Simulation summary

Q: What does PBEsol ΔSCF on r2SCAN+rVV10 geometries give for a surface Pd atom (bonded to 9 Pd, and to C of the adsorbate; level with the adsorbate-free surface's top heavy atom; Pd-Pd 2.67 to 2.89 Å, Pd-adsorbate C 2.07 Å) beside intact adsorbed Ru(EtCp)2 on pristine Pd(111) (adsorbed at a surface density of 0.95 × 10¹⁴ per cm²) (remark: its lab check passed, but had no case like this; partly dissociated, with a bond stretched by over 18%)?
A: The BE(Pd 3d5/2) relative to the Fermi edge with single-line experimental calibration is 335.69 eV and the palladium 3d5/2 core-electron binding energy shift (ΔCEBE) from the same level in the substrate is 0.60 eV.